First-principles data

| Crystal | Space group | measured | Theory | Result |
|---|---|---|---|---|
| 33R-SiC | R3m | SiC (6H, P63mc): hole mass = 1 m_e (p-type, Hall measurements) | GFN1-xTB (tight binding) | hole mass (harmonic mean over directions) 0.927 m_e |
| In₃GaAl₂N₆ | P1 | - | PET-MAD-S 1.6 (machine-learned potential) | volume 12.9 Å³/atom |